First-principles data

With LDA, we obtain for the (10-11) surface of akimotoite (magnesium metasilicate) (film thickness 11.7 Å) an IP of 5.86 eV.

Calculations on Na4Ag3AuTe2Se2 in No. 42 with r2SCAN yield a CBM effective mass of 0.09 m0.

With PBE, we obtain for NbMo in No. 141 a near-Fermi-level density of states (DOS, window half-width ≈ 0.2 eV) of 0.594 states/eV per atom.

With Stillinger-Weber (force field), we obtain for the (11-20) surface of Cd2ZnS2Se in P3m1 (8.3 Å film) a surface energy σ of 0.92 J m-2.

With LDA, we obtain for the (11-20) surface of B3PAsSb in No. 156 (film thickness 3.4 Å) an electron affinity (EA) of 4.38 eV.

Calculations on InGa3Al2N6 in No. 8 with PBE yield a cell parameter a of 16.93 Å, a unit cell dimension b of 3.236 Å and a cell length c of 5.264 Å.

With PBEsol, we obtain for a neutral Zn-on-Mg antisite (6-fold site) in MgZn in No. 194 (36-atom supercell) a near-Fermi-level density of states (DOS, window half-width ≈ 0.4 eV) of 0.308 states/eV per atom.

Calculations on a neutral Si interstitial in GeSi5 in Imm2 (30-atom cell) with PBEsol yield a maximum host-atom displacement Δr_max of 0.172 Å.

Calculations on MgSc2V2Cd in Cmmm with PET-OMat-S (machine-learned potential) yield a modulus of rigidity (Hill average) of 37.24 GPa, a Young's modulus (Voigt–Reuss–Hill average) of 91.35 GPa, a ν (Hill average) of 0.227, a polycrystalline longitudinal elastic wave velocity vl of 4.787 km/s, an isotropic aggregate VS of 2.846 km/s and an elastic-constant Debye temperature TD of 346.9 K.

Calculations on a 2D slab of AlB3P4 in No. 12 (1L) with rVV10 yield a cleavage energy Ecl of 0.37 J m-2.

Calculations on In3Al2P5 in No. 44 with PBE yield a cell volume per atom of 24.0 Å³ per atom.

Calculations on Au3Cu in No. 221 with PW91 yield a computed band gap Eg of 0.00 eV. In the lab, Au3Cu (Pm-3m) shows a band gap of 0 eV (ordered L1_2, metallic, no gap).